{"formula": "rhombohedral HfTa2WC4", "sg": "R3m", "xc": "TPSS", "remark": "doubtful: it includes the strain energy of another functional's geometry", "formation energy per atom [eV/atom]": -0.6}
{"formula": "rhombohedral Ti2Si5C7", "sg": "R3m", "case": "N replacing C (NC) (site 6 of 7), 3.57% N doping", "xc": "hybrid DFT (HSE06)", "calculated max. energy gap near EF [eV]": 1.292, "calculated gap between the highest occupied and lowest unoccupied levels [eV]": 0.000, "maximum site-projected spin moment [μ_B]": 0.159}
{"formula": "tetragonal Ti4Co", "sg": "I4/m", "xc": "MACE-MPA-0 (machine-learned potential)", "lowest zone-center optical phonon frequency (negative if imaginary) [cm^-1]": 77.19}
{"formula": "rhombohedral MgHfO3", "sg": "R-3", "case": "neutral vacancy on the Hf sublattice (VHf), 40-atom supercell", "xc": "DFT-PBEsol", "total spin magnetic moment of the cell [μ_B]": 4, "maximum site-projected spin moment [μ_B]": 0.593}